PBEsol predicts that SnMn<sub>2</sub>CdO<sub>6</sub> in R3, rhombohedral (on the lattice of ZnMn2SnO6) (remark: without LO-TO splitting) has a highest zone-center phonon of 609 cm⁻¹. PBEsol predicts that zinc-blende SrO in F-43m has a highest zone-centre vibration of the computed cell of 419.5 cm⁻¹. PBEsol gives InTl<sub>2</sub>RbBr<sub>4</sub> in P2/m, monoclinic a lowest optical phonon at the zone centre (negative if imaginary) of 14.93 cm⁻¹, a mean electronic relative permittivity of 4.734 and a long-wavelength refractive index (mean over directions) of 2.176. LDA predicts that V2MoO8 in Cm (remark: doubtful: it includes the strain energy of another functional's geometry) has a formation energy of -2.4 eV per atom. PET-MAD-S 1.6 (machine-learned potential) gives ordered In<sub>0.4</sub>Ga<sub>0.2</sub>Al<sub>0.4</sub>N in I-4m2, tetragonal a lowest optical phonon at the zone centre (negative if imaginary) of 92.84 cm⁻¹, a mean lattice thermal conductivity at 300 K of 76.05 W/(m K), a lattice thermal conductivity across the c axis at 300 K of 95.23 W/(m K) and a mean lattice thermal conductivity at 300 K with a single isotope of each element of 78.50 W/(m K). HSE06 gives WTi<sub>5</sub> in P4/mmm, tetragonal a theoretical band gap of 0.0 eV. r²SCAN predicts that Cr<sub>7</sub>Mo in I4/mmm, tetragonal (-1% biaxial strain in the (001) plane) has a volume of 12 Å³ per atom. MACE-MPA-0 (machine-learned potential) gives Al<sub>2</sub>PbO<sub>4</sub> in P6<sub>3</sub>22, hexagonal (remark: without LO-TO splitting) a highest zone-center phonon of 941 cm⁻¹. PBEsol predicts that LuNaS<sub>2</sub> in R-3m, rhombohedral (+1.5% biaxial strain in the (0001) plane) has an energy relative to the unstrained cell of 3.706 meV/atom and a mean in-plane stress, positive in tension of 1.838 GPa. PBEsol+DMFT gives L12 Pt<sub>3</sub>V (-1% uniaxial strain along [111]) a largest lasting moment of a d shell in the paramagnet of 1.363 μB, a largest instantaneous moment of a d shell of 2.220 μB and a mass enhancement of the quasiparticles of 2.111. LDA predicts that TiHfN<sub>2</sub>S in I4mm, tetragonal (+1% biaxial strain in the (001) plane, other dimensions held) (remark: without LO-TO splitting) has a highest zone-center phonon of 665 cm⁻¹. r2SCAN+SOC predicts that ordered LaZnAl<sub>0.5</sub>Ga<sub>0.5</sub> in Cm, monoclinic has a density of states within about 0.4 eV of the Fermi level of 0.514 states/eV per atom. r2SCANh gives FeLiF<sub>4</sub> in Cmmm, orthorhombic a volume of 11 Å³ per atom. rVV10 predicts that C<sub>2</sub>H<sub>3</sub>HgClN in P2<sub>1</sub>/m, monoclinic (remark: without LO-TO splitting) has a highest zone-center phonon of 3032 cm⁻¹. r2SCAN+rVV10 predicts that Au<sub>2</sub>HfMg in Fm-3m, cubic has a theoretical band gap of 0.0 eV. HSE06 gives SrS2 in I4/mcm (at 1.5 GPa) a theoretical smallest direct gap of 2.951 eV.